Computed values

## Hf2SnS6 in C2/m, sheet, 1 layer
PW91 results
EA: 5.6 eV

## trigonal AuCu2I3 in P3m1, #156
LDA results
calculated largest Eg near the Fermi energy: 0.442 eV
calculated ε(lowest unoccupied) − ε(highest occupied): 0.442 eV

## monoclinic Pt3PdSi4 in Pm, #6, V_{Pd}⁰ center, 32-atom supercell, referenced to the pure elements
PBEsol results
formation energy: 1.8 eV

## triclinic SiGe in P1, #1, H_{i}⁰ center, calculated in a cell of 32 atoms
PBEsol results
maximum atomic displacement in the host lattice: 0.469 angstrom